| Formula | Symmetry | Case | Method | Transverse strain (perpendicular to the load and to [010], at 1% tensile strain) [%] | Transverse strain (perpendicular to the load and to [010], at 2.5% tensile strain) [%] | Transverse strain (perpendicular to the load and to [010], at 5% tensile strain) [%] | Transverse strain (perpendicular to the load and to [010], at 7.5% tensile strain) [%] | Transverse strain (perpendicular to the load and to [010], at 10% tensile strain) [%] | Transverse strain (perpendicular to the load and to [010], at 12.5% tensile strain) [%] |
|---|---|---|---|---|---|---|---|---|---|
| W | #229 | periodically ordered alloy containing 1 Y_W per 16 W lattice sites, charge-neutral W15Y cell with Pm-3m symmetry, uniaxial tensile loading along [100], all other stress components relaxed to zero | r²SCAN | -0.3 | -0.7 | -1.3 | -2.0 | -2.7 | -3.5 |